| Formula | System | Functional | Remark | Electronic reaction energy [eV] | Reaction free energy with each gas at 1 bar (200 °C) [eV] | Reaction free energy with each gas at 1 bar (300 °C) [eV] | Reaction free energy with each gas at 1 bar (400 °C) [eV] |
|---|---|---|---|---|---|---|---|
| the reaction Ru(CH2CHCHCH2)(PhEt)(g) + 11/3 O3(g) → Ru(s) + PhEt(g) + 4 CO2(g) + 3 H2O(g) | PhEt: ethylbenzene | rev-vdW-DF2 | this method missed its lab check, putting depositions too far uphill | -29.14 | -31.29 | -31.77 | -32.25 |
| the reaction 2 MoOF4(g) + 3 H2(g) → Mo(s) + MoO2F2(g) + 6 HF(g) | - | r2SCAN+rVV10//rev-vdW-DF2 | this method missed its lab check, putting depositions too far uphill | 2.26 | 1.09 | 0.77 | 0.46 |